Computed values

## gaseous Mo(NCMe)2, name: bis(acetonitrile)molybdenum
ωB97M-V//ωB97X-D3(BJ) results
Mo 4d contribution to the orbital occupied by the extra electron at the optimized anion geometry: 60 %
Mo 5s contribution to the orbital occupied by the extra electron at the optimized anion geometry: 22 %
N 2p contribution to the orbital occupied by the extra electron at the optimized anion geometry: 14 %
rms radius of the anion orbital holding the extra electron after geometry relaxation: 1.7 angstrom